Computed values

According to r2SCAN meta-GGA, Pt<sub>2</sub>CdGa<sub>2</sub> (space group P-3m1) has an atomic volume of 18 Å³/atom.
At the DFT (PBEsol) level, MgCdZn<sub>2</sub>S<sub>3</sub>Se (space group Cm) shows an average high-frequency dielectric constant of 5.862 and an isotropically averaged refractive index n(λ → ∞) of 2.421.
According to LDA (VWN), Au3Pd2 (space group Immm) has an average DOS within approximately ±0.2 eV of the Fermi level of 0.423 states/eV per atom.
At the HSE06 hybrid DFT level, Cu<sub>4</sub>Sn (space group I4/m) ((001) in-plane biaxial strain of +0.8%) shows an atomic volume of 14 Å³/atom.
At the r2SCAN meta-GGA level, CaMgZnAl (space group F-43m) (under 3 GPa pressure) (remark: without LO-TO splitting) shows a top zone-centre optical mode of 281 cm-1.
According to HSE12s, HfPt (space group P2<sub>1</sub>/m) has an average DOS within approximately ±0.2 eV of the Fermi level of 0.433 states/eV per atom and an average v<sub>F</sub> of 4.242 10⁵ m/s.
At the PET-OMat-S (machine-learned potential) level, Nb<sub>3</sub>TiC<sub>2</sub>Ge<sub>2</sub> (space group P3m1) shows a Voigt–Reuss–Hill shear modulus of 106.5 GPa, a polycrystalline Young's modulus (Hill) of 268.0 GPa, a second-order elastic constant C<sub>11</sub> of 293.4 GPa, a second-order elastic constant C<sub>12</sub> of 106.4 GPa, a second-order elastic constant C<sub>13</sub> of 140.7 GPa and a second-order elastic constant C<sub>33</sub> of 305.5 GPa.
According to r2SCAN meta-GGA, W3Si4 (space group I4/mmm) has an atomic volume of 14 Å³/atom.
At the DFT (PBEsol) level, ZnAlPSe (space group R3m) shows a hole eff. mass (directional harmonic avg.) of 0.296 mₑ, a Voigt–Reuss–Hill shear modulus of 37.58 GPa, a polycrystalline Young's modulus (Hill) of 96.75 GPa, a second-order elastic constant C<sub>11</sub> of 133.8 GPa and a second-order elastic constant C<sub>12</sub> of 50.74 GPa.
According to DFT (PBEsol), YPb2BiO6 (space group C2/m) (on the lattice of YPb2SbO6) has an average high-frequency dielectric constant of 6.350 and an isotropically averaged refractive index n(λ → ∞) of 2.520.
At the MACE-MPA-0 (machine-learned potential) level, LaAu<sub>2</sub>Zn<sub>2</sub> (space group I4/mmm) (+0.5% [001] uniaxial strain) (remark: without LO-TO splitting) shows a top zone-centre optical mode of 141 cm-1.
According to DFT (PBEsol), SrRu<sub>2</sub>Si<sub>2</sub> (space group I4/mmm) has a bulk modulus B of 93 GPa.
At the r2SCANh level, Sc<sub>2</sub>O<sub>2</sub>IBr (space group C2/m) shows a calculated VBM–CBM gap of 3.1 eV.
According to DFT (PBEsol), TaPd (space group P4/nmm) ((001) in-plane biaxial strain of -1.5%) (remark: doubtful) has an average v<sub>F</sub> of 4.540 10⁵ m/s.
According to HSE06 hybrid DFT, Li<sub>3</sub>SbSe<sub>3</sub>S (space group Cm) has a cell length a of 8.308 angstrom, a length of lattice vector b of 8.337 angstrom, a cell parameter along the c axis of 6.980 angstrom, a ρ<sub>calc</sub> of 3.501 g cm⁻³, a mean nearest-neighbour distance of 2.436 angstrom and a conventional-cell β of 126.1 deg.
According to r2SCAN meta-GGA, SrIrCoB2 (space group I-4m2) has an average DOS within approximately ±0.2 eV of the Fermi level of 0.198 states/eV per atom.